Calculated properties

compound; space group; system; theory; result
CoBi2O5; P21; -; r2SCAN+U+rVV10; "ρ 8.96 g/cm³; E_compound − E_competing phases 23 meV atom⁻¹"
Y5Si2; C2/m; -; DFT-r2SCAN; "ρ 4.36 g/cm³; E_compound − E_competing phases 44 meV atom⁻¹; E_coh per atom 4.83 eV per atom; electronic DOS g(EF) 0.64 per eV per atom"
AlTaOs2; P4/mmm; -; DFT-r2SCAN; average volume per atom 15 A^3/atom
La2CuScS5; Pnma; no spin; r2SCAN+rVV10; average volume per atom 21 A^3/atom